Computed values

We ran DFT-r2SCAN on hexagonal TaZn$_2$ (10-12) in P6$_3$/mmc, #194 and found that its γ$_{surf}$ is 2.32 J m-2. When orthorhombic TaNb$_{12}$Al$_3$ (001) in Pmmm, #47 is calculated with DFT-r2SCAN, the γ$_{surf}$ is 2.35 J m-2. We ran DFT-r2SCAN on the (110) surface of MgCd2ZnTe4 in I-4 and found that its γ$_{surf}$ is 0.31 J m-2. We ran r2SCAN+rVV10 on tetragonal Ag$_2$CdSnTe$_4$ (213) in I-4, #82 (remark: may be polar) and found that its γ$_{surf}$ is 0.46 J m-2. We ran DFT-r2SCAN on orthorhombic Bi$_3$AlO$_6$ (110) in Cmc2$_1$, #36 and found that its γ$_{surf}$ is 0.36 J m-2. When rhombohedral SrNi$_4$O$_8$ (01-18) in R-3m, #166 is calculated with r2SCAN+U, the γ$_{surf}$ is 0.89 J m-2. When orthorhombic MnCoAs (210) in Pnma, #62 is calculated with DFT-r2SCAN, the γ$_{surf}$ is 1.14 J m-2. We ran DFT-PBEsol on hexagonal NaZn$_4$Sb$_3$ (20-23) in P6$_3$/mmc, #194 (remark: perhaps lowered by a distortion) and found that its γ$_{surf}$ is 0.38 J m-2. We ran r2SCAN+rVV10 on orthorhombic AgZnGaTe$_3$ (011) in C222$_1$, #20 and found that its γ$_{surf}$ is 0.41 J m-2. When tetragonal Hf$_4$AlP (110) in P4/mcc, #124 is calculated with DFT-r2SCAN, the γ$_{surf}$ is 2.40 J m-2. When monoclinic La$_2$IrCu (10-1) in P2$_1$/m, #11 is calculated with DFT-r2SCAN, the γ$_{surf}$ is 0.84 J m-2. When orthorhombic MgSnAsP (101) in I2$_1$2$_1$2$_1$, #24 is calculated with DFT-r2SCAN, the γ$_{surf}$ is 0.79 J m-2.